C$_{20}$H$_{32}$Cl$_2$MnN$_4$O$_{12}$ in P-1 | r2SCAN+rVV10 | EFG V$_{zz}$ (Mn) 2.55 ×10²¹ V/m² | asymmetry parameter η of the Mn EFG tensor 0.74 | abs(C$_Q$) for Mn 20.4 MHz | Mn NQR frequency ν$_{NQR}$ (highest line) 5.63 MHz | EFG V$_{zz}$ (Cl) -1.86 ×10²¹ V/m² | asymmetry parameter η of the Cl EFG tensor 0.56
zirconium niobium silicide ZrNbSi in P4/nmm | r2SCAN | EFG V$_{zz}$ (Zr) -5.84 ×10²¹ V/m² | asymmetry parameter η of the Zr EFG tensor 0.00 | abs(C$_Q$) for Zr 24.9 MHz | Zr NQR frequency ν$_{NQR}$ (highest line) 7.46 MHz | EFG V$_{zz}$ (Nb) -2.07 ×10²¹ V/m² | asymmetry parameter η of the Nb EFG tensor 0.00
intermetallic YAu$_2$Ga$_2$ in I4/mmm | r2SCAN | EFG V$_{zz}$ (Y) 7.51 ×10²¹ V/m² | asymmetry parameter η of the Y EFG tensor 0.00 | EFG V$_{zz}$ (Ga) -3.72 ×10²¹ V/m² | asymmetry parameter η of the Ga EFG tensor 0.00 | abs(C$_Q$) for Ga 15.4 MHz | Ga NQR frequency ν$_{NQR}$ (highest line) 7.69 MHz
As$_2$S$_3$Sn$_6$Te in C2/m | r2SCAN+rVV10 | EFG V$_{zz}$ (As) -3.52 ×10²¹ V/m² | asymmetry parameter η of the As EFG tensor 0.60 | abs(C$_Q$) for As 26.5 MHz | As NQR frequency ν$_{NQR}$ (highest line) 14.0 MHz | EFG V$_{zz}$ (Te) 16.3 ×10²¹ V/m² | asymmetry parameter η of the Te EFG tensor 0.47
MgHf2C in P63/mmc | r2SCAN | EFG V$_{zz}$ (Mg) -2.62 ×10²¹ V/m² | asymmetry parameter η of the Mg EFG tensor 0.00 | abs(C$_Q$) for Mg 12.6 MHz | Mg NQR frequency ν$_{NQR}$ (highest line) 3.78 MHz | EFG V$_{zz}$ (Hf) 14.2 ×10²¹ V/m² | asymmetry parameter η of the Hf EFG tensor 0.00
Zr2V3Rh in R-3m | r2SCAN | EFG V$_{zz}$ (Zr) -4.50 ×10²¹ V/m² | asymmetry parameter η of the Zr EFG tensor 0.00 | abs(C$_Q$) for Zr 19.1 MHz | Zr NQR frequency ν$_{NQR}$ (highest line) 5.74 MHz | EFG V$_{zz}$ (V) 1.10 ×10²¹ V/m² | asymmetry parameter η of the V EFG tensor 0.58
AgGeS$_3$Sc in Cmcm | r2SCAN | EFG V$_{zz}$ (Ag) -16.9 ×10²¹ V/m² | asymmetry parameter η of the Ag EFG tensor 0.07 | EFG V$_{zz}$ (Sc) 3.80 ×10²¹ V/m² | asymmetry parameter η of the Sc EFG tensor 0.10 | abs(C$_Q$) for Sc 20.2 MHz | Sc NQR frequency ν$_{NQR}$ (highest line) 4.33 MHz
chromium silicon tritelluride in R-3 | r2SCAN+rVV10 | EFG V$_{zz}$ (Cr) -0.006 ×10²¹ V/m² | asymmetry parameter η of the Cr EFG tensor 0.00 | abs(C$_Q$) for Cr 0.022 MHz | Cr NQR frequency ν$_{NQR}$ (highest line) 0.011 MHz | EFG V$_{zz}$ (Si) -3.07 ×10²¹ V/m² | asymmetry parameter η of the Si EFG tensor 0.00
Hf4CoNi3 in Pmm2 | r2SCAN | EFG V$_{zz}$ (Co) 5.83 ×10²¹ V/m² | asymmetry parameter η of the Co EFG tensor 0.34 | abs(C$_Q$) for Co 59.2 MHz | Co NQR frequency ν$_{NQR}$ (highest line) 12.5 MHz
AtCa$_2$N in R-3m | r2SCAN | EFG V$_{zz}$ (Ca) 2.20 ×10²¹ V/m² | asymmetry parameter η of the Ca EFG tensor 0.00 | abs(C$_Q$) for Ca 2.17 MHz | Ca NQR frequency ν$_{NQR}$ (highest line) 0.466 MHz | EFG V$_{zz}$ (N) 0.68 ×10²¹ V/m² | asymmetry parameter η of the N EFG tensor 0.00
Ba$_2$O$_6$SeSr in Fm-3m | r2SCAN | EFG V$_{zz}$ (Ba) 0.00 ×10²¹ V/m² | EFG V$_{zz}$ (Sr) 0.00 ×10²¹ V/m² | EFG V$_{zz}$ (Se) 0.00 ×10²¹ V/m² | EFG V$_{zz}$ (O) 13.6 ×10²¹ V/m² | asymmetry parameter η of the O EFG tensor 0.00 | abs(C$_Q$) for O 8.41 MHz
CeBr2Cl in P2_1/m | r2SCAN+U | EFG V$_{zz}$ (Cl) -4.98 ×10²¹ V/m² | asymmetry parameter η of the Cl EFG tensor 0.41 | abs(C$_Q$) for Cl 9.84 MHz | Cl NQR frequency ν$_{NQR}$ (highest line) 5.06 MHz
Rb3KMn2Cl8 in P-3m1 | r2SCAN+U+rVV10 | EFG V$_{zz}$ (K) -1.45 ×10²¹ V/m² | asymmetry parameter η of the K EFG tensor 0.00 | abs(C$_Q$) for K 2.11 MHz | K NQR frequency ν$_{NQR}$ (highest line) 1.06 MHz | EFG V$_{zz}$ (Mn) -3.70 ×10²¹ V/m² | asymmetry parameter η of the Mn EFG tensor 0.00
aluminum tantalum chloride AlTaCl$_8$ in Cmcm | r2SCAN+rVV10 | EFG V$_{zz}$ (Al) 2.62 ×10²¹ V/m² | asymmetry parameter η of the Al EFG tensor 0.98 | abs(C$_Q$) for Al 9.29 MHz | Al NQR frequency ν$_{NQR}$ (highest line) 2.46 MHz | EFG V$_{zz}$ (Ta) -24.7 ×10²¹ V/m² | asymmetry parameter η of the Ta EFG tensor 0.50
HfPSbTi in P-3m1 | r2SCAN | EFG V$_{zz}$ (Hf) -4.28 ×10²¹ V/m² | asymmetry parameter η of the Hf EFG tensor 0.00 | abs(C$_Q$) for Hf 349 MHz | Hf NQR frequency ν$_{NQR}$ (highest line) 74.7 MHz | EFG V$_{zz}$ (Ti) -0.83 ×10²¹ V/m² | asymmetry parameter η of the Ti EFG tensor 0.00
GeSe$_8$Ti$_4$ in R-3m | r2SCAN | EFG V$_{zz}$ (Ge) -0.09 ×10²¹ V/m² | asymmetry parameter η of the Ge EFG tensor 0.00 | abs(C$_Q$) for Ge 0.425 MHz | Ge NQR frequency ν$_{NQR}$ (highest line) 0.071 MHz
tantalum molybdenum beryllium boride TaMo$_3$BeB$_3$ in Amm2 | r2SCAN | EFG V$_{zz}$ (Ta) -3.81 ×10²¹ V/m² | asymmetry parameter η of the Ta EFG tensor 0.62 | abs(C$_Q$) for Ta 292 MHz | Ta NQR frequency ν$_{NQR}$ (highest line) 60.1 MHz | EFG V$_{zz}$ (Be) 0.08 ×10²¹ V/m² | asymmetry parameter η of the Be EFG tensor 0.87
Mg2Ga in Pnma | r2SCAN | EFG V$_{zz}$ (Ga) 7.76 ×10²¹ V/m² | asymmetry parameter η of the Ga EFG tensor 0.51 | abs(C$_Q$) for Ga 32.1 MHz | Ga NQR frequency ν$_{NQR}$ (highest line) 16.7 MHz
intermetallic Y$_3$Mg$_3$Rh$_2$Au in P-62m | r2SCAN | EFG V$_{zz}$ (Y) 2.84 ×10²¹ V/m² | asymmetry parameter η of the Y EFG tensor 0.72 | EFG V$_{zz}$ (Mg) -0.47 ×10²¹ V/m² | asymmetry parameter η of the Mg EFG tensor 0.55 | abs(C$_Q$) for Mg 2.27 MHz | Mg NQR frequency ν$_{NQR}$ (highest line) 0.648 MHz
sodium thallium cadmium chloride NaTlCdCl$_6$ in P-31c | r2SCAN+rVV10 | EFG V$_{zz}$ (Na) -0.036 ×10²¹ V/m² | asymmetry parameter η of the Na EFG tensor 0.00 | abs(C$_Q$) for Na 0.092 MHz | Na NQR frequency ν$_{NQR}$ (highest line) 0.046 MHz | EFG V$_{zz}$ (Tl) 1.48 ×10²¹ V/m² | asymmetry parameter η of the Tl EFG tensor 0.00
silver indium antimonide Ag$_6$InSb in Pmm2 | r2SCAN | EFG V$_{zz}$ (In) 1.13 ×10²¹ V/m² | asymmetry parameter η of the In EFG tensor 0.64 | abs(C$_Q$) for In 21.0 MHz | In NQR frequency ν$_{NQR}$ (highest line) 3.39 MHz | EFG V$_{zz}$ (Sb) -5.41 ×10²¹ V/m² | asymmetry parameter η of the Sb EFG tensor 0.04
intermetallic Nb$_4$MnRu$_5$ in C2/m | r2SCAN | EFG V$_{zz}$ (Mn) -2.11 ×10²¹ V/m² | asymmetry parameter η of the Mn EFG tensor 0.51 | abs(C$_Q$) for Mn 16.8 MHz | Mn NQR frequency ν$_{NQR}$ (highest line) 4.82 MHz
intermetallic YGa$_2$Bi in P4/mmm | r2SCAN | EFG V$_{zz}$ (Y) -2.87 ×10²¹ V/m² | asymmetry parameter η of the Y EFG tensor 0.00 | EFG V$_{zz}$ (Ga) 7.05 ×10²¹ V/m² | asymmetry parameter η of the Ga EFG tensor 0.82 | abs(C$_Q$) for Ga 29.2 MHz | Ga NQR frequency ν$_{NQR}$ (highest line) 16.1 MHz
lanthanum nickel copper silicide La$_2$NiCu$_3$Si$_4$ in P-4m2 | r2SCAN | EFG V$_{zz}$ (La) 1.88 ×10²¹ V/m² | asymmetry parameter η of the La EFG tensor 0.72 | abs(C$_Q$) for La 9.37 MHz | La NQR frequency ν$_{NQR}$ (highest line) 1.90 MHz | EFG V$_{zz}$ (Ni) -0.80 ×10²¹ V/m² | asymmetry parameter η of the Ni EFG tensor 0.00